Calculated properties

Compound	System	Method	Remark	Result
OH-terminated a-InGaZnO₄ (rearranged) after substitution of Br for 3.4 OH per nm²	reaction OH(surface) + HBr(g) → Br(surface) + H2O(g), 1.16 nm² slab cell	rev-vdW-DF2//r2SCAN+rVV10	not checked against measurements; a rebuilt layer, which a real surface needn't reach; one patch of a glass that a learned potential made	coverage-averaged reaction energy, 0 → this coverage -0.76 eV; ΔEr averaged over the coverage interval starting at 1.7 nm⁻² and ending at this coverage -0.60 eV
pristine Ru(0001) surface	etch step XeF2(g) → F (on 3 Ru) + XeF (on 2 Ru) (XeF2 breaking its Xe-F bond), 1.01 nm² slab cell	r2SCAN+rVV10	not checked against measurements	product energy with respect to the separated reactants -2.86 eV
AlCl3 adsorbed on α-cristobalite SiO2(101) with 4.9 NH2 per nm²	coverage 0.61 per nm², intact	r2SCAN+rVV10	the surface is metastable, as it has a lower form	Bader charge on the adsorbate (net, positive for electron loss) -0.04 e; adsorbate-induced shift of the vacuum level 1.32 eV
zinc-blende Si₀.₅Ge₀.₅	interstitial O atom, an ordered alloy, charge 0, Cs symmetry, local vibrational mode: the 2nd highest of 2	HSE06 at r2SCAN's lattice	-	harmonic vibrational frequency (64-site supercell, single k-point) 503 cm^-1
a-HfO₂ with a surface OH coverage of 6.7 per nm²	reaction Hf(NMe2)4 → HfC8H24N4(H)* (in which the surface's O-H bond parts, with what it took from the surface in brackets; Hf(NMe2)4 = tetrakis(dimethylamido)hafnium) at a full inhibitor layer of 1,2,4-triazole (bound by triazole + OH* → C2H2N3* + H2O; 4.2 per nm²), in-plane cell area 1.19 nm²	HSE06-D3(BJ)//r2SCAN+rVV10	not checked against measurements; one patch of a glass that a learned potential made	apparent barrier (transition state vs. separated reactants) -0.67 eV; surface reaction barrier starting from the adsorbed state 0.64 eV; inhibitor-induced shift in transition-state energy (inhibited minus uninhibited surface, each at its best site) 1.80 eV; final-state energy with products adsorbed, relative to reactants at infinite separation -1.99 eV